Task: estimate the the learned potential PET-MAD, at its own relaxed structure and not DFT's result for RbPd3Te6 in P-31m.
Answer: volume, as a learned potential alone relaxes it 36.01 Å³ per atom, formation energy, as a learned potential alone relaxes it -0.449 eV per atom and energy above rivals, as a learned potential alone relaxes it 65 meV per atom

Q: What does a learned potential, which relaxed it where DFT didn't give for K2Os3O10 in I4/mmm?
A: The volume, as a learned potential alone relaxes it is 11.55 Å³ per atom, the formation energy, as a learned potential alone relaxes it is -1.105 eV per atom and the energy above rivals, as a learned potential alone relaxes it is 126 meV per atom.

Task: estimate the a learned potential, which relaxed it where DFT didn't result for Li6Bi4O9 in C2/m.
Answer: volume, as a learned potential alone relaxes it 12.90 Å³ per atom, formation energy, as a learned potential alone relaxes it -1.620 eV per atom and energy above rivals, as a learned potential alone relaxes it 58 meV per atom

Task: estimate the the learned potential PET-MAD, at its own relaxed structure and not DFT's result for Ba2Au in P-3m1.
Answer: volume, as a learned potential alone relaxes it 50.38 Å³ per atom, formation energy, as a learned potential alone relaxes it -0.532 eV per atom and energy above rivals, as a learned potential alone relaxes it 68 meV per atom

Task: estimate the a learned potential, which relaxed it where DFT didn't result for LiFePt2O6 in P21/m.
Answer: volume, as a learned potential alone relaxes it 11.44 Å³ per atom, formation energy, as a learned potential alone relaxes it -1.063 eV per atom and energy above rivals, as a learned potential alone relaxes it 115 meV per atom

Task: estimate the a learned potential, which relaxed it where DFT didn't result for Zr5BeAs3 in P63/mcm.
Answer: volume, as a learned potential alone relaxes it 17.49 Å³ per atom, formation energy, as a learned potential alone relaxes it -0.996 eV per atom and energy above rivals, as a learned potential alone relaxes it 62 meV per atom

Task: estimate the the learned potential PET-MAD, at its own relaxed structure and not DFT's result for Tl2HgO2 in P-3m1.
Answer: volume, as a learned potential alone relaxes it 24.15 Å³ per atom, formation energy, as a learned potential alone relaxes it -0.599 eV per atom and energy above rivals, as a learned potential alone relaxes it 22 meV per atom

Task: estimate the a learned potential, which relaxed it where DFT didn't result for Na2ZrGeSe4 in P2/m.
Answer: volume, as a learned potential alone relaxes it 22.99 Å³ per atom, formation energy, as a learned potential alone relaxes it -1.179 eV per atom and energy above rivals, as a learned potential alone relaxes it 22 meV per atom

Q: What does a learned potential, which relaxed it where DFT didn't give for Nb4In2C3 in P-3m1?
A: The volume, as a learned potential alone relaxes it is 14.33 Å³ per atom, the formation energy, as a learned potential alone relaxes it is -0.562 eV per atom and the energy above rivals, as a learned potential alone relaxes it is 28 meV per atom.

Q: What does a learned potential, which relaxed it where DFT didn't give for KMgP in P-6m2?
A: The volume, as a learned potential alone relaxes it is 27.55 Å³ per atom, the formation energy, as a learned potential alone relaxes it is -0.611 eV per atom and the energy above rivals, as a learned potential alone relaxes it is 175 meV per atom.

Q: What does a learned potential, which relaxed it where DFT didn't give for CdVAsO6 in Cm?
A: The volume, as a learned potential alone relaxes it is 13.05 Å³ per atom, the formation energy, as a learned potential alone relaxes it is -1.794 eV per atom and the energy above rivals, as a learned potential alone relaxes it is 72 meV per atom.

Task: estimate the a learned potential, which relaxed it where DFT didn't result for CsRhMo2Te6 in P-1.
Answer: volume, as a learned potential alone relaxes it 32.58 Å³ per atom, formation energy, as a learned potential alone relaxes it -0.484 eV per atom and energy above rivals, as a learned potential alone relaxes it 37 meV per atom

Q: What does the learned potential PET-MAD, at its own relaxed structure and not DFT's give for LiPd4S8 in P-3m1?
A: The volume, as a learned potential alone relaxes it is 18.89 Å³ per atom, the formation energy, as a learned potential alone relaxes it is -0.380 eV per atom and the energy above rivals, as a learned potential alone relaxes it is 110 meV per atom.

Q: What does a learned potential, which relaxed it where DFT didn't give for MnNi6BeTe in Amm2?
A: The volume, as a learned potential alone relaxes it is 12.75 Å³ per atom, the formation energy, as a learned potential alone relaxes it is -0.158 eV per atom and the energy above rivals, as a learned potential alone relaxes it is 79 meV per atom.

Q: What does the learned potential PET-MAD, at its own relaxed structure and not DFT's give for Rb2Mo3Se7 in P321?
A: The volume, as a learned potential alone relaxes it is 29.92 Å³ per atom, the formation energy, as a learned potential alone relaxes it is -0.864 eV per atom and the energy above rivals, as a learned potential alone relaxes it is 38 meV per atom.

Task: estimate the a learned potential, which relaxed it where DFT didn't result for KLiN6 in P2/c.
Answer: volume, as a learned potential alone relaxes it 14.19 Å³ per atom, formation energy, as a learned potential alone relaxes it 0.012 eV per atom and energy above rivals, as a learned potential alone relaxes it 110 meV per atom

Task: estimate the the learned potential PET-MAD, at its own relaxed structure and not DFT's result for CsPd2Hg3 in P6/mmm.
Answer: volume, as a learned potential alone relaxes it 26.18 Å³ per atom, formation energy, as a learned potential alone relaxes it -0.263 eV per atom and energy above rivals, as a learned potential alone relaxes it 39 meV per atom

Q: What does a learned potential, which relaxed it where DFT didn't give for TiTaGe in I4/mmm?
A: The volume, as a learned potential alone relaxes it is 16.97 Å³ per atom, the formation energy, as a learned potential alone relaxes it is -0.469 eV per atom and the energy above rivals, as a learned potential alone relaxes it is 82 meV per atom.

Task: estimate the the learned potential PET-OMat, at its own relaxed structure and not DFT's result for Li4SmTl3 in I212121.
Answer: volume, as a learned potential alone relaxes it 21.95 Å³ per atom, formation energy, as a learned potential alone relaxes it -0.237 eV per atom and energy above rivals, as a learned potential alone relaxes it 61 meV per atom

Task: estimate the a learned potential, which relaxed it where DFT didn't result for Na3Mn2O5 in P-1.
Answer: volume, as a learned potential alone relaxes it 10.62 Å³ per atom, formation energy, as a learned potential alone relaxes it -1.954 eV per atom and energy above rivals, as a learned potential alone relaxes it 32 meV per atom

Q: What does the learned potential PET-MAD, at its own relaxed structure and not DFT's give for In2OsO6 in P42/mnm?
A: The volume, as a learned potential alone relaxes it is 12.15 Å³ per atom, the formation energy, as a learned potential alone relaxes it is -1.447 eV per atom and the energy above rivals, as a learned potential alone relaxes it is 56 meV per atom.

Task: estimate the a learned potential, which relaxed it where DFT didn't result for YO2H2I in P4mm.
Answer: volume, as a learned potential alone relaxes it 16.75 Å³ per atom, formation energy, as a learned potential alone relaxes it -1.974 eV per atom and energy above rivals, as a learned potential alone relaxes it 143 meV per atom

Q: What does a learned potential, which relaxed it where DFT didn't give for LiGaSn in P63mc?
A: The volume, as a learned potential alone relaxes it is 20.85 Å³ per atom, the formation energy, as a learned potential alone relaxes it is -0.267 eV per atom and the energy above rivals, as a learned potential alone relaxes it is 29 meV per atom.

Q: What does the learned potential PET-MAD, at its own relaxed structure and not DFT's give for BiOHF2 in P212121?
A: The volume, as a learned potential alone relaxes it is 11.97 Å³ per atom, the formation energy, as a learned potential alone relaxes it is -1.943 eV per atom and the energy above rivals, as a learned potential alone relaxes it is 22 meV per atom.

Task: estimate the the learned potential PET-OMATPES, at its own relaxed structure and not DFT's result for MnNiBe2As in P4/nmm.
Answer: volume, as a learned potential alone relaxes it 11.80 Å³ per atom, formation energy, as a learned potential alone relaxes it -0.271 eV per atom and energy above rivals, as a learned potential alone relaxes it 152 meV per atom

Task: estimate the the learned potential PET-OMATPES, at its own relaxed structure and not DFT's result for Li4CrO5 in F-43m.
Answer: volume, as a learned potential alone relaxes it 12.74 Å³ per atom, formation energy, as a learned potential alone relaxes it -2.077 eV per atom and energy above rivals, as a learned potential alone relaxes it 40 meV per atom

Q: What does a learned potential, which relaxed it where DFT didn't give for KAlTiO4 in Cmc21?
A: The volume, as a learned potential alone relaxes it is 10.77 Å³ per atom, the formation energy, as a learned potential alone relaxes it is -2.897 eV per atom and the energy above rivals, as a learned potential alone relaxes it is 221 meV per atom.

Task: estimate the a learned potential, which relaxed it where DFT didn't result for La3SiBi2 in P-3m1.
Answer: volume, as a learned potential alone relaxes it 33.24 Å³ per atom, formation energy, as a learned potential alone relaxes it -0.948 eV per atom and energy above rivals, as a learned potential alone relaxes it 128 meV per atom

Q: What does the learned potential PET-MAD, at its own relaxed structure and not DFT's give for CsPt2HgTl2 in Cmmm?
A: The volume, as a learned potential alone relaxes it is 27.18 Å³ per atom, the formation energy, as a learned potential alone relaxes it is -0.172 eV per atom and the energy above rivals, as a learned potential alone relaxes it is 94 meV per atom.

Q: What does the learned potential PET-MAD, at its own relaxed structure and not DFT's give for Ir2SnB2 in Fddd?
A: The volume, as a learned potential alone relaxes it is 14.52 Å³ per atom, the formation energy, as a learned potential alone relaxes it is -0.135 eV per atom and the energy above rivals, as a learned potential alone relaxes it is 133 meV per atom.

Task: estimate the a learned potential, which relaxed it where DFT didn't result for LaBC2N2 in R-3m.
Answer: volume, as a learned potential alone relaxes it 12.12 Å³ per atom, formation energy, as a learned potential alone relaxes it -0.190 eV per atom and energy above rivals, as a learned potential alone relaxes it 801 meV per atom

Task: estimate the a learned potential, which relaxed it where DFT didn't result for LiCaCrO4 in Imma.
Answer: volume, as a learned potential alone relaxes it 11.96 Å³ per atom, formation energy, as a learned potential alone relaxes it -2.366 eV per atom and energy above rivals, as a learned potential alone relaxes it 108 meV per atom